r2SCAN molecular dynamics run on reconstructed clean monoclinic HfO2(001) after O → 2 F replacement at a density of 0.9 per nm², recoil ejection of F from the surface, outermost F atom with 2 F-Hf bonds to the surface, 8.717 eV recoil along the outward surface normal, 1.06 nm² cell, 0 K, single trajectory (remark: the fragment may still share charge with the slab where its flight was stopped) finished: normal component of the F kinetic energy after 5.85 fs = 7.65 eV, normal component of the F kinetic energy after 12.29 fs = 5.89 eV, normal component of the F kinetic energy after 18.37 fs = 4.61 eV, normal component of the F kinetic energy after 26.67 fs = 3.47 eV, normal component of the F kinetic energy after 36.1 fs = 2.68 eV, normal component of the F kinetic energy after 46.57 fs = 2.23 eV